Simulation summary

crystal & symmetry & case & functional & result \\
\hline
ZrCu4Cd & F-43m & - & HSE06 hybrid DFT & Poisson's ratio (Hill average) 0.287; longitudinal speed of sound in a polycrystal 4.892 km/s; transverse speed of sound in a polycrystal 2.676 km/s; elastic Debye temperature 363.2 K \\
C8H5ClN4 & P-1, No. 2 & at a pressure of 3 GPa & r2SCAN+D3(BJ)-ATM & calculated band gap 2.65 eV \\
alpha-Mg2C3 & - & at a pressure of 6 GPa & GGA-PBEsol & volume 11.8 Å³/atom \\
Hg3SeTe2 & Cc, No. 9 & - & r2SCAN meta-GGA & volume 33.5 Å³/atom \\
C13H6F4O4Te & P212121 & - & HSE06+D3(BJ) & calculated band gap 3.25 eV \\
C4H12Br4FeN & F-43m, No. 216 & - & rVV10 & hole mass (harmonic mean over directions) 1.057 m_e; shear modulus (Hill average) 5.02 GPa; Young's modulus (Hill average) 12.97 GPa; elastic constant C11 18.11 GPa; elastic constant C12 6.63 GPa; elastic constant C44 4.58 GPa \\
Re2Mo2SSe7 & Cm, No. 8 & -0.8% uniaxial deformation along [001] & r2SCAN+D3(BJ) & density of states within about 0.4 eV of the Fermi level 0.182 states/eV per atom; energy relative to the unstrained cell 0.598 meV/atom; uniaxial stress, positive in tension -1.212 GPa \\
In7Ge5 & Pmm2, No. 25 & - & HSE06 hybrid DFT & calculated band gap 0.00 eV \\
Pb4Sn3SeTe6 & C2/m, No. 12 & - & r2SCAN meta-GGA & mean distance from the Pb site to its 6 nearest neighbours 3.231 Å \\
Pd3Ir4V & I4/mmm, No. 139 & - & HSE06 hybrid DFT & density of states within about 0.2 eV of the Fermi level 0.607 states/eV per atom; shear modulus (Hill average) 144.3 GPa; Young's modulus (Hill average) 370.8 GPa; elastic constant C11 450.6 GPa; elastic constant C12 216.2 GPa; elastic constant C13 209.2 GPa \\
CdPb4S2Se3 & R-3m, No. 166 & - & DFT-LDA & hole mass (harmonic mean over directions) 0.192 m_e \\
AgSr2O2I & R-3m, No. 166 & - & SOGGA & bulk modulus 50 GPa \\